DFT results

At the r²SCAN level, CaZrSb (space group P4/nmm) shows a bulk modulus K of 64 GPa.

At the r2SCAN+rVV10 level, Sr2FeSbO6 (space group C2/m) shows a mass per unit volume of 6.03 g/cm3, a ΔE vs. competing phases of -40 meV/atom and a cohesive energy of 5.31 eV per atom.